Within r2SCAN+rVV10 on rev-vdW-DF2 geometries, an ordered monolayer of the thiol C11H25NS (R-SH → RS* + ½ H2, R = 11-aminoundecyl) on clean Cu(111) (5.21 molecules per nm², 2 per cell) (remark: not checked against measurements; without the metal adatoms that real thiolates bind) is found to have a per-molecule reaction energy ΔEr (from the uncoated surface and gaseous reactant, ΔEr < 0 favorable) of -2.34 eV. Within DFT-HSE06, wurtzite AlN alloyed with B at 8.33% of the cation sites (stress-free, one quasi-random Al44B4N48 cell, single domain) (remark: the same calculation in r2SCAN+rVV10 missed its lab check) is found to have a piezoelectric strain constant d33 of 4.8 pm/V, a piezoelectric strain constant d31 of -2.0 pm/V, a piezoelectric strain constant d15 of -2.0 pm/V and an effective piezoelectric coefficient d33,f of a clamped film along c of 3.66 pm/V.